Q: What does r²SCAN+U give for Ni₂Ba₆O₉ (R3̄, No. 148)?
A: The cell volume per atom is 18.0 Å^3/atom.

Task: estimate the r2SCAN meta-GGA result for ZrFeF₆ (C2/m, No. 12).
Answer: mass per unit volume 3.36 g/cm³, energy relative to competing phases 24 meV per atom and cohesive energy of the solid 5.35 eV per atom

Q: What does r2SCAN meta-GGA give for AuCuO₂ (P2₁/c, No. 14)?
A: The formation energy from the elements is -0.38 eV per atom.

Task: estimate the r2SCAN meta-GGA result for CdBaSi (P6̄m2, No. 187).
Answer: cell volume per atom 30.0 Å^3/atom